zinc oxide (ZnO), complex of the H interstitial and a N-for-O substitution (H_{i}–N_{O}), spin-polarized, total moment 1 μB at charge state +1 and 0 μB at charge state 0, not the lowest-energy structure but a metastable one at charge state 0 by DD-r2SCAN (remark: such values missed their lab check) → relaxation energy (charge +1, from the geometry of charge 0) 0.76 eV, relaxation energy (charge 0, from the geometry of charge +1) 1.21 eV